1. InGa2BAs4(010) surface in Cm, monoclinic, 9.8 Å film: hybrid DFT (HSE06) surface energy 0.45 J/m²
2. Sr2PtIn6 in P-3m1, (0001) surface, 12.6 Å film: SCAN+rVV10 (remark: doubtful: it includes the strain energy of another functional's geometry) surface energy 0.91 J/m²